Computed values

compound  system  method  result
reactant complex of the gas-phase abstraction Rh(MeCp)(chd) + H → Rh(cyclo[CH2CHCHCHCHCH])(MeCp) + H2  doublet; chd: 1,3-cyclohexadiene  ωB97X-D3(BJ)  entropy at 298 K and 1 bar relative to the separated reactants -89.2 J/(mol K); Rh-H distance (additional bond between the two reactants) 1.56 Å; Rh-H Mayer bond order (additional bond between the two reactants) 0.87; total Hirshfeld charge on the first reactant's atoms 0.10 e; net spin population on the first reactant's atoms 0.98
reactant adduct in the vapor-phase ligand-exchange step RhHCl$_{2}$ + BH$_{3}$ → RhH$_{2}$Cl + BH$_{2}$Cl  triplet state  ωB97X-D3(BJ)  entropy at 298 K and 1 bar relative to the separated reactants -149.9 J/(mol K); Rh-B distance (additional bond between the two reactants) 2.01 Å; Rh-B Mayer bond order (additional bond between the two reactants) 0.65; Rh-H distance (additional bond between the two reactants) 1.98 Å; Rh-H Mayer bond order (additional bond between the two reactants) 0.20; H-B distance (additional bond between the two reactants) 1.35 Å
an intermediate of the gas-phase ligand exchange Mo((CH3)3CN)2(N(CH3)2)2 + AlH(CH3)2 → MoH((CH3)3CN)2(N(CH3)2) + Al(N(CH3)2)(CH3)2  singlet, with both the old and the new bonds  ωB97X-D3(BJ)  entropy at 298 K and 1 bar relative to the separated reactants -218.1 J/(mol K); Mo-Al distance (additional bond between the two reactants) 2.89 Å; Mo-Al Mayer bond order (additional bond between the two reactants) 0.15; total Hirshfeld charge on the first reactant's atoms 0.14 e
reactant complex of the gas-phase ligand exchange Ru(acac)2(CO)2 + AlH3 → RuH(acac)(CO)2 + AlH2(acac)  singlet; acac: acetylacetonate  ωB97X-D3(BJ)  entropy at 298 K and 1 bar relative to the separated reactants -157.6 J/(mol K); total Hirshfeld charge on the first reactant's atoms 0.34 e